Calculated properties

Q: What does DFT-PBEsol give for Ni replacing Rh (NiRh) in Li4RhH4 in I4/m (1 in 4)?
A: The a-axis length is 6.178 Å, the lattice parameter c is 4.015 Å, the mean dopant-site bond length (CN = 4) is 1.641 Å and the volume change per atom is -1.607 %.